Crystal & Symmetry & observed & Method & Calculated energy band gap [eV] \\
\hline
CuCl & I41/a & CuCl (F-43m): band gap = 3.3 eV (at the zone centre) & r2SCAN & 1.9 \\
I7In2Sc & P1, No. 1 & - & HSE06 & 2.8 \\
Mn2O6RuTi & R-3, No. 148 & - & r²SCAN+U & 0.0 \\
KSe3Ta & Pna21, No. 33 & - & HSE06 & 0.2 \\
Br3Nb & Pmmn, No. 59 & - & HSE06 & 0.9 \\
AsClHg3O4 & P213, No. 198 & - & HSE06 & 3.3 \\
Ba5Se4 & I4/m & - & HSE06 & 0.0 \\
LaNaO2 & C2/c, No. 15 & - & r2SCAN & 4.3 \\